Calculated properties

* Ru(0001) surface covered by a quarter monolayer of oxygen on hcp sites in a (2×2) pattern, HfCl4 adsorbed on a full inhibitor layer of (dimethylamino)trimethylsilane (bound by SiMe3(NMe2) → SiC3H9* + C2H6N*; 1.1 per nm²), 1.76 nm² cell: r2SCAN+rVV10 (remark: the inhibitors move aside, over an unknown barrier) minimum Cl(molecule)–Ru(surface) distance 2.46 angstrom, minimum Hf(molecule)–Ru(surface) distance 2.78 angstrom, minimum Hf(molecule)–O(surface) distance 2.06 angstrom, height of the precursor Hf atom above the topmost heavy atom of the undisturbed layer -1.4 angstrom, total Bader charge of the adsorbed molecule -0.15 e